DFT results

Task: estimate the PBEsol result for monoclinic ordered In0.75Al0.125Ga0.125Te0.875S0.125 (Cm).
Answer: ΔE_mix vs. Amm2 In6Ga2Te7S and Amm2 In6Al2Te7S -1.945 meV/atom